Calculated properties

## Li5CuO2Te (P4/mmm)
DFT-PBEsol results
remark: doubtful
orientationally averaged effective hole mass (harmonic average): 0.414 m0

## niobium molybdenum oxide Nb2MoO8 (Cmm2)
HSE12 results
calculated bandgap: 2.91 eV